Computed values

[r2SCAN+rVV10] bare bixbyite In2O3(111), S atom (in C2H5S; bonded to C, and to 2 In of the surface) of reacted EtSH (split into C2H5S (on In) and H (on O)), coverage 0.56 per nm² (remark: other products may be lower): bond distance R(S–C) = 1.84 Å, shortest adsorbate–surface S–In distance = 2.65 Å, maximum bond length r_max(S–In_surf) = 2.69 Å, height relative to the topmost heavy atom of the surface before adsorption = 0.9 Å
[r2SCAN+rVV10] clean CoSi2(111) surface with Si–Co–Si trilayer termination, S atom (bonded to 2 C, and to Co of the surface) of intact adsorbed thiophene, coverage 0.91 per nm²: bond distance R(S–C) = 1.84 Å, S–Co(surf) bond length = 2.23 Å, height relative to the topmost heavy atom of the surface before adsorption = 1.7 Å
[r2SCAN+rVV10] clean (111) surface of rhodium, S atom (in C4H4S; bonded to C, and to 2 Rh of the surface) of reacted thiophene (rearranged), coverage 1.01 per nm² (remark: other products may be lower): bond distance R(S–C) = 1.80 Å, shortest adsorbate–surface S–Rh distance = 2.25 Å, maximum bond length r_max(S–Rh_surf) = 2.29 Å, height relative to the topmost heavy atom of the surface before adsorption = 2.0 Å
[r2SCAN+rVV10] bare, unpassivated (110) RuAl, S atom (in C4H9S; bonded to C, and to 2 Ru of the surface) of reacted BuSH (split into C4H9S (on Ru) and H (on Ru)), coverage 1.00 per nm² (remark: other products may be lower): bond distance R(S–C) = 1.86 Å, shortest adsorbate–surface S–Ru distance = 2.30 Å, maximum bond length r_max(S–Ru_surf) = 2.32 Å, height relative to the topmost heavy atom of the surface before adsorption = 1.9 Å
[r2SCAN+rVV10] bare Ru(0001), S atom (in C6H13S; bonded to C, and to 3 Ru of the surface) of reacted HexSH (split into C6H13S (on Ru) and H (on Ru)), coverage 0.99 per nm² (remark: other products may be lower): bond distance R(S–C) = 1.85 Å, shortest adsorbate–surface S–Ru distance = 2.28 Å, maximum bond length r_max(S–Ru_surf) = 2.31 Å, height relative to the topmost heavy atom of the surface before adsorption = 1.7 Å
[r2SCAN+rVV10] adsorbate-free Si(100) with buckled Si-Si dimers in a p(2×2) arrangement, S atom (in CH3S; bonded to C, and to Si of the surface) of reacted MeSH (split into CH3S (on Si) and H (on Si)), coverage 0.85 per nm² (remark: other products may be lower): bond distance R(S–C) = 1.82 Å, S–Si(surf) bond length = 2.13 Å, height relative to the topmost heavy atom of the surface before adsorption = 1.8 Å
[r2SCAN+rVV10] Mo(110), with half a layer of O in threefold hollows (2×1), S atom (in C6H13S; bonded to C, and to 3 Mo of the surface) of reacted HexSH (split into C6H13S (on Mo) and H (on Mo)), coverage 0.89 per nm² (remark: other products may be lower): bond distance R(S–C) = 1.85 Å, shortest adsorbate–surface S–Mo distance = 2.39 Å, maximum bond length r_max(S–Mo_surf) = 2.48 Å, height relative to the topmost heavy atom of the surface before adsorption = 0.7 Å
[r2SCAN+rVV10] hydroxylated (-111) face of monoclinic-phase ZrO2 bearing 4.5 bridging OH groups per square nanometer, S atom (in C6H5S; bonded to C, and to Zr of the surface; accepting an H bond from O) of reacted PhSH (split into C6H5S (on Zr) and H (on O)), coverage 0.75 per nm² (remark: other products may be lower): bond distance R(S–C) = 1.76 Å, S–Zr(surf) bond length = 2.73 Å, H···A distance as acceptor A in O–H···A = 2.03 Å, height relative to the topmost heavy atom of the surface before adsorption = 1.5 Å